reaction Ru(dmbd)* → Ru* + dmbd* on Al/Ru-terminated RuAl(110), dmbd: 2,3-dimethylbutadiene
functional: r2SCAN+rVV10//rev-vdW-DF2
remark: the same calculation in rev-vdW-DF2 missed its lab check; a much lower path may exist; DFT didn't follow the whole path; the slab's lower magnetic state isn't used
intrinsic activation energy of the surface step, from the adsorbed reactant: 1.13 eV